Computed values

DFT-r2SCAN run on Ca2Ni3IrGa4 in P-4m2 finished: shear modulus = 32.8 GPa, Young's modulus = 89.1 GPa, Poisson ratio = 0.36, density = 7.21 g/cm³, hydrostatic bulk modulus = 105 GPa, universal anisotropy index = 0.86
DFT-r2SCAN run on WNiP8 in P-31c finished: shear modulus = 116 GPa, Young's modulus = 278 GPa, Poisson ratio = 0.20, density = 5.53 g/cm³, hydrostatic bulk modulus = 153 GPa, universal anisotropy index = 0.35
DFT-r2SCAN run on Y2RuAg in P4/mmm finished: shear modulus = 36.1 GPa, Young's modulus = 95.0 GPa, Poisson ratio = 0.32, density = 7.38 g/cm³, hydrostatic bulk modulus = 85.6 GPa, universal anisotropy index = 0.48
DFT-r2SCAN run on MgScRhO4 in Imma finished: shear modulus = 59.3 GPa, Young's modulus = 159 GPa, Poisson ratio = 0.34, density = 4.92 g/cm³, hydrostatic bulk modulus = 164 GPa, universal anisotropy index = 0.52